r2SCAN+rVV10 run on amorphous HfO₂ with no terminating surface groups, reaction HfCl4 → HfCl3* + Cl* at a full inhibitor layer of (dimethylamino)trimethylsilane (bound by SiMe3(NMe2) → SiC3H9* + C2H6N*; 0.8 per nm²), surface cell area 1.19 nm² (remark: not checked against measurements; from a constrained structure, not a true saddle; one patch of a glass that a learned potential made) finished: transition-state energy (relative to the separated reactants) = -3.04 eV, activation barrier (from the adsorbed state) = 0.04 eV, shift of the transition-state energy by the inhibitor (inhibited less uninhibited surface, each at its best site) = 0.65 eV
ωB97M-V without VV10//ωB97X-D3(BJ) run on gaseous SiClBr2, name: dibromochlorosilyl radical (remark: not checked against measurements) finished: mean static electronic polarizability = 12.7 Å³
r2SCAN with HSE06 band edges run on Al₃YN₄ (space group Cm), La_Y defect, ordered alloy, chemical potentials referenced to the elemental phases (remark: not checked against measurements) finished: formation energy with Fermi level in mid gap = 1.81 eV, most stable charge with Fermi level in mid gap = 0.00 e
harmonic transition-state theory on RPBE//rev-vdW-DF2 run on the reaction CH2NH2* → CH2NH* + H* on Al-terminated Al3Ta(110) finished: log10 of the forward rate constant in s⁻¹ (200 °C) = 2.1, log10 of the forward rate constant in s⁻¹ (300 °C) = 4.0, log10 of the forward rate constant in s⁻¹ (400 °C) = 5.3, log10 of the backward rate constant in s⁻¹ (300 °C, per site at unit coverages) = 10.5